DFT results

r2SCAN+rVV10 predicts that C15H18Cl2O3 in P-1 has a hole effective mass at 6° from [1$\bar{1}$0] of 4.8 mₑ. r2SCAN+rVV10 gives C$_{26}$H$_{39}$Cl$_{2}$N$_{2}$O$_{4}$Y in C2 a m$_{h}$* (∥ b) of 34 mₑ.